- CdNiC2O6 in R-3: GGA-PBEsol net moment 0.20 μB per atom
- Cd3Y4Fe2 in P2/m, moments aligned ferromagnetically: HSE net moment 0.37 μB per atom